Au2Ni (110) in No. 139, slab thickness = 6.0 Å by DFT (LDA) => work function 5.38 eV
ScGe2Sb3Te8 in Cm, sheet, 2 layers by SG4 (remark: doubtful) => work function 4.38 eV
BaGa2Si2Sr2, (010)-oriented film, ~12 Å thick, indexed on the ordered crystal's axes, outermost Ba replaced by Na by DFT-r2SCAN => work function 3.29 eV
TiMnIrSn in F-43m, (110) surface, 4.4 Å film by r2SCAN+rVV10 (remark: doubtful) => work function 4.45 eV
AlCuNiZn (110) in No. 99, slab thickness = 6.1 Å by r2SCAN-L => work function 4.67 eV
Au4YZn3 (10-10) in No. 166, slab thickness = 5.1 Å by DFT-HSE06 => work function 4.10 eV
Ta5Pd in Cmmm, (010) surface, 20.2 Å film by DFT-r2SCAN => work function 4.68 eV
Mn2AlSi, (100) film, about 8 Å thick (on the ordered crystal's own axes) by DFT-r2SCAN => work function 4.53 eV